Computed values

HSE predicts that As on Si's site next to interstitial O in 4H-SiC (P63mc) (in its lowest form at each charge) (remark: not checked against measurements) has a ΔV_rel (q = +1, EF = EV) of 11.8 Å³, a relaxation volume (charge state +1, electron reservoir at the CBM) of 12.2 Å³, a gradient of formation energy against tensile biaxial strain, (001) plane, charge +1, p-type limit (EF at VBM) of -129 meV/%, a rate of change of the formation energy with uniaxial-stress tensile strain along [100], q = +1, Fermi energy at the valence band edge, lowest value over orientations of -67 meV/% and a strain coefficient of the formation energy (tension positive) for uniaxial loading along [100] with free lateral relaxation, most positive over orientations, charge +1, Fermi level at EV of -19 meV/%.
r2SCAN+rVV10 predicts that zincblende Ga0.75Sc0.25N with 33.3% Al cation substitution (stress-free, Ga20Al16Sc12N48 SQS supercell, one configuration) has a mean Bader charge on Al atoms of 2.49 e, a mean Bader charge on Sc atoms of 1.88 e, a mean Bader charge on Ga atoms of 1.62 e and a mean Bader charge on N atoms of -1.97 e.
GGA-PBEsol gives Au3 K2 (Immm) (r2SCAN-optimized geometry with lattice parameters a < b < c) a product of bulk resistivity and electron mean free path for current along a, with constant mean free path of 21.1 ×10⁻¹⁶ Ω m², a b-axis ρ₀λ figure of merit in the constant-mean-free-path approximation of 20.4 ×10⁻¹⁶ Ω m², a ρ₀λ product along c (constant mean free path approximation) of 59.0 ×10⁻¹⁶ Ω m² and a ρλ (constant λ, from direction-averaged σ) of 26.5 ×10⁻¹⁶ Ω m².
scalar-relativistic r2SCAN gives an isolated neutral F–Al atom pair (lowest state found, E(AB) − E(A) − E(B)) (remark: not checked against measurements) an interatomic potential at 0.8 Å of 76.35 eV, an interatomic potential at 0.9 Å of 41.53 eV, an interatomic potential at 1 Å of 20.32 eV, an interatomic potential at 1.1 Å of 7.888 eV, an interatomic potential at 1.2 Å of 0.738 eV and an interatomic potential at 1.3 Å of -3.271 eV.
HSE predicts that a Si vacancy with added 2 H near the interface of Si3N4 on Si(001) (3.8 Å from interface 1 on the Si side) (remark: one site in one model) has a total spin moment in charge state -2 of 0.00 μ_B.
r2SCAN+rVV10 gives a pseudomorphic Mo film on Re(0001) a min(ε1, ε2) of the film vs its own bcc (110), tensile positive of -12.5 %, an ε1 relative to its own bcc (110) (principal misfit strains ε1 ≥ ε2, tension positive) of 7.2 % and a misfit strain εm, fcc (111) reference at equal volume per atom (tensile positive) of -1.7 %.
dielectric-dependent r2SCAN hybrid on r2SCAN geometries predicts that O interstitial at the Lomer dislocation in Si (Fd-3m) (Burgers vector 1/2⟨110⟩, line along ⟨110⟩, glide plane (001), core structure: 5/7 ring, one defect per 15.4 Å of line) (remark: the same calculation in r2SCAN missed its lab check; the crystal between the cell's cores is strongly sheared) has a binding energy to the dislocation in charge state 0 (positive = attractive) of 1.53 eV.
ωB97M-V//ωB97X-D3(BJ) predicts that gaseous Hf(OiPr)2⁻ (anion of: diisopropoxohafnium) has a multiplicity of the electronic ground state of 2.